Al₂WTi₂ (space group #12) by PET-OMat-S (machine-learned potential) => lowest optical phonon frequency at Γ (imaginary shown as negative) 127.7 cm-1
MoNb₂Al (space group #123) by PET-OMat-S (machine-learned potential) => lowest optical phonon frequency at Γ (imaginary shown as negative) 137.6 cm-1
Ir₂Si (space group #225) by vdW-DF-cx => lowest optical phonon frequency at Γ (imaginary shown as negative) 164.3 cm-1
AuNi₃C (space group #221) by SOGGA => lowest optical phonon frequency at Γ (imaginary shown as negative) 87.14 cm-1
Cu₄Pd₂Co (space group #160) by EAM (force field) => lowest optical phonon frequency at Γ (imaginary shown as negative) 37.78 cm-1
titanium monosilicide (space group #65) by DFT (r2SCAN) => lowest optical phonon frequency at Γ (imaginary shown as negative) 148.9 cm-1
C₅H₈N₄O₄ (space group #9), at 6 GPa by SevenNet-0+D3(BJ) (machine-learned potential) (remark: doubtful: it relaxed to a cell whose proportions differ from the given one's by over 8%) => lowest optical phonon frequency at Γ (imaginary shown as negative) 74.23 cm-1
CoPtNi2Ag4 (space group I4mm) by DFT-PBEsol => lowest optical phonon frequency at Γ (imaginary shown as negative) 94.11 cm-1
Si₃As₄ (space group #215), -4.5% uniaxial strain along [111] by PET-MAD-S 1.6 (machine-learned potential) => lowest optical phonon frequency at Γ (imaginary shown as negative) 96.63 cm-1
AlGa₃NSb₃ (space group #25) by PET-OMat-S (machine-learned potential) => lowest optical phonon frequency at Γ (imaginary shown as negative) -42.51 cm-1
Sr2Co4CuSb3 (space group P-4m2) by SevenNet-l3i5 (machine-learned potential) => lowest optical phonon frequency at Γ (imaginary shown as negative) 32.55 cm-1
SnAgCu₄ (space group #5) by hybrid DFT (HSE06) => lowest optical phonon frequency at Γ (imaginary shown as negative) 42.76 cm-1
HgMgS2 (space group R3m) by DFT (r2SCAN) => lowest optical phonon frequency at Γ (imaginary shown as negative) 43.98 cm-1
K2CuAuF6 (space group I4/mmm) by PET-MAD-S 1.6 (machine-learned potential) => lowest optical phonon frequency at Γ (imaginary shown as negative) -61.07 cm-1
Au₄Si₃Sb (space group #139) by PET-OMat-S (machine-learned potential) => lowest optical phonon frequency at Γ (imaginary shown as negative) -28.09 cm-1
Ca₂Zn₂GeSn (space group #187) by hybrid DFT (HSE06) => lowest optical phonon frequency at Γ (imaginary shown as negative) 13.35 cm-1
La2FeIr4Sn3 (space group P-4m2) by DFT-PBEsol => lowest optical phonon frequency at Γ (imaginary shown as negative) 42.01 cm-1
C₁₈H₁₀Se₄ (space group #2) by rVV10 => lowest optical phonon frequency at Γ (imaginary shown as negative) 35.74 cm-1
Bi₃Au₂ (space group #194) by DFT-PBEsol => lowest optical phonon frequency at Γ (imaginary shown as negative) 28.56 cm-1
OsSrF₆ (space group #166) by hybrid DFT (HSE06) => lowest optical phonon frequency at Γ (imaginary shown as negative) -427.7 cm-1
Zn₆Te₅S (space group #23) by MACE-MPA-0 (machine-learned potential) => lowest optical phonon frequency at Γ (imaginary shown as negative) 46.32 cm-1
NaKPH (space group #156) by AM05 => lowest optical phonon frequency at Γ (imaginary shown as negative) 72.72 cm-1
hafnium germanate (space group #7) by SevenNet-0 (machine-learned potential) => lowest optical phonon frequency at Γ (imaginary shown as negative) 102.2 cm-1
AuMgSb (space group #216), +2% biaxial strain in the (001) plane, other dimensions held by DFT (r2SCAN) => lowest optical phonon frequency at Γ (imaginary shown as negative) 106.7 cm-1
CsNaCd2Sb2 (space group P-3m1) by PET-MAD-S 1.6 (machine-learned potential) => lowest optical phonon frequency at Γ (imaginary shown as negative) 45.62 cm-1
RuW₂Ta₃ (space group #65) by PET-OMat-S (machine-learned potential) => lowest optical phonon frequency at Γ (imaginary shown as negative) 108.4 cm-1
Sn₂Cu₅In (space group #25) by SevenNet-l3i5 (machine-learned potential) => lowest optical phonon frequency at Γ (imaginary shown as negative) 27.59 cm-1
AuKSe (space group #129) by DFT-PBEsol => lowest optical phonon frequency at Γ (imaginary shown as negative) -63.95 cm-1
Rh₁₀MoV (space group #44) by SevenNet-0 (machine-learned potential) => lowest optical phonon frequency at Γ (imaginary shown as negative) 90.05 cm-1
In₂Ga₂Se₃Te₃ (space group #10) by rVV10 => lowest optical phonon frequency at Γ (imaginary shown as negative) -99.53 cm-1
AgCoVNb₅ (space group #25) by DFT-PBEsol => lowest optical phonon frequency at Γ (imaginary shown as negative) 103.2 cm-1
V₂NbTaGeSi (space group #6) by PET-OMat-S (machine-learned potential) => lowest optical phonon frequency at Γ (imaginary shown as negative) 94.20 cm-1